C3 Hf2 Ta1 (space group I4/mmm) | PBE | N(E) within ~0.2 eV of EF 0.211 states/eV per atom
Ag1 In1 (space group P-6m2), (11-20) face, 6.3 Å slab | PBEsol | N(E) within ~0.2 eV of EF 0.353 states/eV per atom
Pd4 Se1 (space group P-421c), (001) face, 5.6 Å slab | LDA | N(E) within ~0.2 eV of EF 0.826 states/eV per atom
ordered Hf0.5Zr0.5N (space group P4/mmm), (110) face, 4.5 Å slab | rVV10 | N(E) within ~0.2 eV of EF 0.515 states/eV per atom
Ag2 Li1 (space group P-3m1) | PBEsol | N(E) within ~0.2 eV of EF 0.272 states/eV per atom | mean Fermi speed 11.21 10⁵ m/s | shear modulus (VRH average) 26.56 GPa | E_Hill 71.26 GPa | C11 137.1 GPa | C12 65.06 GPa
B11 TiAg, (100) face, 7.2 Å slab | r²SCAN | N(E) within ~0.2 eV of EF 0.808 states/eV per atom
Tc, (0001)-oriented slab, thickness ~9 Å, Fe replacing the outermost Tc atoms | PBE | N(E) within ~0.2 eV of EF 1.895 states/eV per atom | spin polarization P close to the Fermi level -60.33 % | largest local magnetic moment (spin contribution) 2.786 Bohr magnetons
Al6 Co1 (space group Immm), (001) face, 9.8 Å slab | PBE | N(E) within ~0.2 eV of EF 0.314 states/eV per atom
bcc W, (111) face, 6.4 Å slab | PBE | N(E) within ~0.2 eV of EF 0.924 states/eV per atom
LaFeSi (space group P4/nmm), (100) surface, 6.1 Å film | PBEsol | N(E) within ~0.2 eV of EF 1.028 states/eV per atom | spin polarization P close to the Fermi level -35.36 % | largest local magnetic moment (spin contribution) 1.323 Bohr magnetons
Fe2 Mn1 Ni3 (space group Pmmm) | r²SCAN | N(E) within ~0.2 eV of EF 0.583 states/eV per atom | spin polarization P close to the Fermi level -49.98 % | largest local magnetic moment (spin contribution) 3.412 Bohr magnetons
Ni1 Si1 (space group Pmmn), (001) face, 4.7 Å slab | RPBE (remark: doubtful) | N(E) within ~0.2 eV of EF 0.393 states/eV per atom
Ni1 Pd1 Si2 (space group P21/m) | PBEsol | N(E) within ~0.2 eV of EF 0.326 states/eV per atom
Au1 Bi1 Cu1 Sn1 (space group P3m1), (11-20) face, 4.4 Å slab | PBE (remark: doubtful) | N(E) within ~0.2 eV of EF 0.463 states/eV per atom
Ta2W2Mo (space group Fmm2) | PBE | N(E) within ~0.2 eV of EF 0.553 states/eV per atom
B1 YBi, (110) face, 13.2 Å slab | r²SCAN | N(E) within ~0.2 eV of EF 0.189 states/eV per atom
Mo1 Ru1 V2 (space group Fm-3m) | r²SCAN | N(E) within ~0.2 eV of EF 0.427 states/eV per atom
TiGa3 (space group Pm-3m), (111) surface, 6.8 Å film | WC | N(E) within ~0.2 eV of EF 0.562 states/eV per atom
GaBi (space group P4/nmm), (001) surface, 4.7 Å film | SCAN (remark: doubtful) | N(E) within ~0.2 eV of EF 0.329 states/eV per atom
Nb1 Se2 (space group P63/mmc) | optB88-vdW | N(E) within ~0.2 eV of EF 0.949 states/eV per atom
zinc blende FeN (space group F-43m), (110) face, 7.5 Å slab | PBE (remark: doubtful) | N(E) within ~0.2 eV of EF 0.595 states/eV per atom
B19 MoIr (space group Pmma), (100) surface, 13.4 Å film | WC | N(E) within ~0.2 eV of EF 0.781 states/eV per atom
Ga4 Ni3 (space group C2/m), (001) face, 9.3 Å slab | PBE | N(E) within ~0.2 eV of EF 0.544 states/eV per atom
LaNi2As2 (space group P4/nmm), (100) surface, 6.3 Å film | PBE | N(E) within ~0.2 eV of EF 0.623 states/eV per atom
Hg1 Na1 (space group Cmcm), (001) face, 8.0 Å slab | r²SCAN | N(E) within ~0.2 eV of EF 0.443 states/eV per atom
Hf1 N3 Zr2 (space group C2/m), (010) face, 4.8 Å slab | r²SCAN | N(E) within ~0.2 eV of EF 0.611 states/eV per atom
rock salt TiN (space group Fm-3m), (110) face, 9.0 Å slab | PBEsol | N(E) within ~0.2 eV of EF 0.379 states/eV per atom
Cu2 Sb2 Sr1 (space group P4/nmm), (110) face, 9.0 Å slab | WC | N(E) within ~0.2 eV of EF 0.429 states/eV per atom
Ge2 Mo1, (001)-oriented slab, thickness ~12 Å, As replacing the outermost Ge atoms | PBEsol+SOC | N(E) within ~0.2 eV of EF 0.782 states/eV per atom
Nb1 O6 Ta2 (space group P-3m1), (10-10) face, 6.3 Å slab | r²SCAN | N(E) within ~0.2 eV of EF 0.388 states/eV per atom
Ga2Ta3 (space group P4/mbm) | WC | N(E) within ~0.2 eV of EF 0.321 states/eV per atom
Co1 Ni1 S2 (space group P-3m1), (10-10) face, 8.7 Å slab | PBEsol | N(E) within ~0.2 eV of EF 0.918 states/eV per atom